r2SCAN + one-dimensional multiphonon theory with HSE06 coupling run on silicon-I, Sn_Si-Zn_Si, net spin moment: 0 μB for charge 0, 1 μB for charge -1 (remark: other routes probably dominate; such values missed their lab check badly, and real capture can be far faster) finished: direct NMP electron capture cross section, 300 K, charge state 0 = 3e-21 cm²
HSE06 + one-dimensional multiphonon theory run on α-alumina (space group R-3c, No. 167), Tc_Al, net spin moment: 1 μB for charge +3, 2 μB for charge +2 (remark: the repulsion is overstated; depends on where the coupling is taken; such values missed their lab check badly, and real capture can be far faster) finished: hole-capture cross section of the +2 charge state at 300 K, direct multiphonon process = 6.9e-24 cm², hole-capture cross section of the +2 charge state at 450 K, direct multiphonon process = 6.5e-23 cm², hole capture coefficient C_p at 300 K by direct multiphonon capture, initial charge state +2 = 5.5e-17 cm³/s, activation energy of the hole capture cross section near 300 K for charge state +2 = 0.15 eV